When Ba3AgSb2O9 (P-3m1) is calculated with LDA (remark: doubtful: a missing or small moment may come from starting with too little spin, or none), the electronic density of states near the Fermi level (within about 0.4 eV) is 0.246 states/eV per atom.
We ran PBEsol on a neutral Cr vacancy in CrIr2Zn (P4/mmm) (32-atom cell) and found that its electronic density of states near the Fermi level (within about 0.4 eV) is 0.778 states/eV per atom.
When As_Te (site 1 of 2) in Hf2Se3Te (P3m1) (substituted fraction x = 1/8) is calculated with r²SCAN, the electronic density of states near the Fermi level (within about 0.4 eV) is 0.129 states/eV per atom.
When Bi6Te3S5 (Cm) is calculated with N12, the electronic density of states near the Fermi level (within about 0.4 eV) is 0.273 states/eV per atom.
When W_Cr in FeCrLaP2 (I-4m2) (substituted fraction x = 1/5) is calculated with vdW-DF2, the electronic density of states near the Fermi level (within about 0.4 eV) is 0.825 states/eV per atom, the spin polarisation near the Fermi level is -13.14 %, the total spin moment per cell is 11.37 Bohr magnetons and the maximum atom-resolved spin moment is 1.485 Bohr magnetons.
We ran r²SCAN on ZnCr2C (P6_3/mmc) and found that its electronic density of states near the Fermi level (within about 0.4 eV) is 0.722 states/eV per atom and its spin polarisation near the Fermi level is 23.31 %.
We ran r2SCAN+SOC on Sn_Cu in infinite-layer CuCaO2 (with 8.33% tin) and found that its electronic density of states near the Fermi level (within about 0.4 eV) is 0.142 states/eV per atom.
We ran PBEsol on Co_Ir in IrLaO4 (P2_1/c) (substituted fraction x = 1/4) (remark: doubtful: the cell isn't fully relaxed) and found that its electronic density of states near the Fermi level (within about 0.4 eV) is 0.645 states/eV per atom, its spin polarisation near the Fermi level is -5.84 %, its total spin moment per cell is 0.646 Bohr magnetons and its maximum atom-resolved spin moment is 0.741 Bohr magnetons.
When Sc2NiPtPd2ZnCd (I212121) is calculated with SG4, the electronic density of states near the Fermi level (within about 0.4 eV) is 0.498 states/eV per atom.
When Sn_Si (site 2 of 3) in Ir3RuY2Si4 (P-4m2) (substituted fraction x = 1/16) is calculated with r2SCAN+SOC, the electronic density of states near the Fermi level (within about 0.4 eV) is 0.450 states/eV per atom.
We ran rMS-RPBEl on Sn6Ge9Si (Cm) and found that its electronic density of states near the Fermi level (within about 0.4 eV) is 0.114 states/eV per atom.
We ran LDA on ZnAgCuSr2 (Cm) and found that its electronic density of states near the Fermi level (within about 0.4 eV) is 0.564 states/eV per atom.
When Fe_Al (site 1 of 3) in Al5NiPd4 (P4/mmm) (substituted fraction x = 1/20) is calculated with r2SCAN+rVV10, the electronic density of states near the Fermi level (within about 0.4 eV) is 0.373 states/eV per atom, the spin polarisation near the Fermi level is -10.00 %, the total spin moment per cell is 3.587 Bohr magnetons and the maximum atom-resolved spin moment is 3.339 Bohr magnetons.
When neutral Pt_Rh in PtRh2ScB (P4/mmm) (30-site supercell) is calculated with r2SCAN+SOC, the electronic density of states near the Fermi level (within about 0.4 eV) is 0.338 states/eV per atom.
We ran HSE06 on Cu7Ir (Pmmm) and found that its electronic density of states near the Fermi level (within about 0.4 eV) is 0.313 states/eV per atom.
We ran PBEsol on Cu substituting for Mn in V3CrMn (C2/c) (1 in 6) and found that its electronic density of states near the Fermi level (within about 0.4 eV) is 0.755 states/eV per atom.
We ran r²SCAN on Ag substituting for W (14-fold site) in W (Pm-3n) (12.5% Ag) and found that its electronic density of states near the Fermi level (within about 0.4 eV) is 0.635 states/eV per atom.
We ran r²SCAN on Cd_In in InZr5 (P-62m) (substituted fraction x = 1/6) and found that its electronic density of states near the Fermi level (within about 0.4 eV) is 0.903 states/eV per atom.
We ran BEEF-vdW on In_Ga in AlGa2Ir3 (P4/mmm) (substituted fraction x = 1/8) (remark: doubtful: the average over energy may be far from the value at the Fermi level itself, and can even change the other way) and found that its electronic density of states near the Fermi level (within about 0.4 eV) is 0.296 states/eV per atom.
When Bi_Mn in τ-manganese aluminum (substituted fraction x = 1/16) is calculated with AM05, the electronic density of states near the Fermi level (within about 0.4 eV) is 0.630 states/eV per atom, the spin polarisation near the Fermi level is -33.65 %, the total spin moment per cell is 36.57 Bohr magnetons and the maximum atom-resolved spin moment is 2.660 Bohr magnetons.
When In7YP8 (P4/mmm) (two solute atoms far from each other) is calculated with r2SCAN+SOC, the electronic density of states near the Fermi level (within about 0.4 eV) is 0.434 states/eV per atom.
We ran r²SCAN on Pb6YSr (Fm-3m) (remark: doubtful) and found that its electronic density of states near the Fermi level (within about 0.4 eV) is 0.425 states/eV per atom.
When Pt_Pd (site 2 of 3) in Sn3GaPd4Y2 (C222) (substituted fraction x = 1/12) is calculated with MS-B86bl, the electronic density of states near the Fermi level (within about 0.4 eV) is 0.492 states/eV per atom.
When neutral Hf_i in PdZr2Hf (P4/mmm) (32-site supercell) is calculated with HISS, the electronic density of states near the Fermi level (within about 0.4 eV) is 0.730 states/eV per atom.